First-principles data

Compound, Symmetry, System, Method, Remark, Result
cubic ZrPdAuPb, "F-43m, #216", -, PET-OMat-S (machine-learned potential), doubtful: the cell is unstable against strain in DFT, C11 90.07 GPa; C12 105.4 GPa; C44 31.91 GPa
tetragonal Ba2Ag3Se2P2, "I4/mmm, #139", -, PET-MAD-S 1.6 (machine-learned potential), -, C11 105.3 GPa; C12 23.68 GPa; C13 26.08 GPa; C33 46.78 GPa; C44 19.49 GPa
Pt5CuAl4, P4/mmm, on the lattice of Ni5CuAl4, PET-OMat-S (machine-learned potential), -, C11 413.4 GPa; C12 459.6 GPa; C13 471.4 GPa; C33 409.9 GPa; C44 184.3 GPa
Mo3Ru4Zn, R-3m, -, DFT-r2SCAN, doubtful: the cell is unstable against strain in DFT, C11 402.1 GPa; C12 258.4 GPa; C13 179.9 GPa; C33 434.4 GPa; C44 -105.8 GPa
cubic MnPtCoGe, "F-43m, #216", -, DFT-PBEsol, doubtful: the cell is unstable against strain in DFT, C11 108.6 GPa; C12 230.0 GPa; C44 67.00 GPa
rhombohedral Ni7Co, "R-3m, #166", -, DFT-r2SCAN, doubtful: the cell is unstable against strain in DFT, C11 373.9 GPa; C12 167.5 GPa; C13 97.24 GPa; C33 446.2 GPa; C44 35.15 GPa
tetragonal Ca2Ni4AgSb3, "P-4m2, #115", -, PET-OMat-S (machine-learned potential), -, C11 124.5 GPa; C12 43.45 GPa; C13 76.39 GPa; C33 122.8 GPa; C44 -34.67 GPa
tetragonal V2CrFe9, "P4/mmm, #123", -, MACE-MPA-0 (machine-learned potential), doubtful: the cell is unstable against strain in DFT, C11 118.0 GPa; C12 138.2 GPa; C13 89.88 GPa; C33 109.0 GPa; C44 107.0 GPa
tetragonal FePt3Mg2, "P4/mmm, #123", -, DFT-PBEsol, doubtful: the cell is unstable against strain in DFT, C11 124.9 GPa; C12 205.2 GPa; C13 120.8 GPa; C33 233.7 GPa; C44 82.30 GPa
tetragonal Li8Pb, "I4/mmm, #139", on the lattice of Li8Ge, PET-OMat-S (machine-learned potential), -, C11 50.54 GPa; C12 5.42 GPa; C13 19.74 GPa; C33 46.14 GPa; C44 14.00 GPa
MnIr2Sn, Fm-3m, -, MACE-MPA-0 (machine-learned potential), doubtful: the cell is unstable against strain in DFT, C11 153.1 GPa; C12 227.5 GPa; C44 101.0 GPa
rhombohedral disilicon hexabromide, "R-3, #148", on the lattice of SiI3, rev-vdW-DF2, -, C11 0.95 GPa; C12 -1.10 GPa; C13 -0.20 GPa; C33 4.90 GPa; C44 0.98 GPa
tetragonal AuNiP, "P4/nmm, #129", -, DFT-r2SCAN, doubtful: the cell is unstable against strain in DFT, C11 146.5 GPa; C12 114.4 GPa; C13 124.2 GPa; C33 221.8 GPa; C44 -35.63 GPa
rhombohedral Na2Hg2CaBi2, "R-3m, #166", -, PET-MAD-S 1.6 (machine-learned potential), -, C11 31.75 GPa; C12 35.69 GPa; C13 23.19 GPa; C33 34.11 GPa; C44 7.51 GPa
trigonal HfW2S8, "P-3m1, #164", -, PET-OMAD-S+D3(BJ) (machine-learned potential), doubtful: it relaxed to a cell whose proportions differ from the given one's by over 8%, C11 71.58 GPa; C12 64.16 GPa; C13 22.66 GPa; C33 29.93 GPa; C44 15.51 GPa
LiLaO2, P4/nmm, on the lattice of LiYO2, PET-OMat-S (machine-learned potential), -, C11 242.5 GPa; C12 136.6 GPa; C13 116.2 GPa; C33 259.8 GPa; C44 -44.09 GPa